DFT results

Q: What does a photodiode's simulation (drift-diffusion from r2SCAN and HSE06, with an input set by hand) give for AlN (Pbam) (wavelength: 193, thickness: 2000, diameter: 80, bias: 5, gap: HSE06, bands: semilocal, shift: 0.49) (remark: with an input set by hand)?
A: The QE at 193 nm is 100 %.